Computed values

[HSE06 on r2SCAN geometries] low-density non-crystalline InGaZnO4 (mass density 4.75 g/cm³), In atom (bonded to 5 O; to 6 O without the defect; 3.03 Å from the defect) at an O vacancy (charge +2; the missing O was bonded to 3 In and 1 Ga; nearest metals In at 2.4 Å, In at 2.6 Å, Ga at 2.7 Å, In at 3.0 Å and Zn at 3.6 Å) (remark: such values missed their lab check, which had only other elements; a learned potential made the glass; the structure isn't a minimum in HSE06; includes a lasting rearrangement of the glass): nuclear quadrupole interaction constant C_Q(¹¹⁵In) = 395 MHz